Calculated properties

At the HSE06 level, Ac2Pu2O7 in Fd-3m shows a calculated least direct gap of 3.11 eV.
According to HSE06, Ba2CdWO6 in C2/m has a calculated least direct gap of 4.78 eV, a calculated band gap with spin-orbit coupling of 4.50 eV and a calculated least direct gap with spin-orbit coupling of 4.67 eV.
At the r2SCAN+rVV10 level, KTlReCl6 in P-31c shows a calculated least direct gap of 2.00 eV and a calculated band gap with spin-orbit coupling of 1.63 eV.
At the HSE06 level, C14H8CuN8 in Cc shows a calculated least direct gap of 3.67 eV.
According to HSE06, BiCuSnSe3 in P21/m has a calculated least direct gap of 1.19 eV, a calculated band gap with spin-orbit coupling of 0.64 eV and a calculated least direct gap with spin-orbit coupling of 0.81 eV.
At the HSE06 level, LuBi2O4Br in P4/mmm shows a calculated least direct gap of 2.83 eV, a calculated band gap with spin-orbit coupling of 2.15 eV and a calculated least direct gap with spin-orbit coupling of 2.61 eV.
At the HSE06 level, NaMo2O2(PO4)(P2O7) in P21/c shows a calculated least direct gap of 3.09 eV.
According to r2SCAN+U, MnTaO5 in Pnma has a calculated least direct gap of 1.68 eV and a calculated band gap with spin-orbit coupling of 1.63 eV.